Simulation summary

Task: estimate the PBEsol result for L21 CrFe2Al.
Answer: cell volume per atom 11.0 Å³/atom

Q: What does PBE+U give for RbPdNiF5 in Imma?
A: The cell volume per atom is 15.9 Å³/atom.

Task: estimate the PBEsol result for BiIn3O6 in R3 (remark: without LO-TO splitting).
Answer: top zone-centre optical mode 573 1/cm

Task: estimate the r²SCAN result for Pb3Hg2S5 in C2/m.
Answer: mass per unit volume 8.038 g cm⁻³, average nearest-neighbor distance 2.799 Å, unit-cell edge length a 13.45 Å, b 4.059 Å, c-axis lattice parameter 10.09 Å and conventional-cell β 117.5 °

Task: estimate the PBEsol result for In3AlSb4 in Cm (Cm order with 38% unlike pairs).
Answer: E_rel (reference: Cm ordering, 42% unlike pairs) 0.087 meV per atom

Task: estimate the LDA result for Cu2Ta2P3Cl3 in Amm2 (remark: doubtful: it includes the strain energy of another functional's geometry).
Answer: E_form -0.52 eV/atom

Q: What does SevenNet-0 (machine-learned potential) give for HfZrCSe in R3m (-2.4% biaxial strain parallel to (0001))?
A: The strain energy is 14.31 meV per atom and the half-trace of the in-plane stress tensor (compression negative) is -5.952 GPa.

Task: estimate the MACE-MPA-0+D3(BJ) (machine-learned potential) result for SnGeO4 in Pmn21.
Answer: E_form -1.87 eV/atom

Q: What does PBE give for BiInO2Se in I4mm?
A: The E_form is -0.95 eV/atom.

Task: estimate the rev-vdW-DF2 result for TiMoTe4 in C2/m (+2% [010] uniaxial strain).
Answer: longest Ti bond length in the first coordination shell 2.782 Å and mean strain normal to the load axis -0.495 %

Q: What does SevenNet-0 (machine-learned potential) give for AlInO3 in R-3c?
A: The single-crystal elastic constant C44 is 71.21 GPa, the Poisson's ratio (Hill) is 0.344, the aggregate compressional wave velocity VP is 6.417 km/s, the aggregate shear-wave velocity VS is 3.129 km/s and the θD from the mean sound velocity is 480.6 K.

Task: estimate the PBEsol result for Hf3GeO8 in P-4m2.
Answer: cell volume per atom 10.7 Å³/atom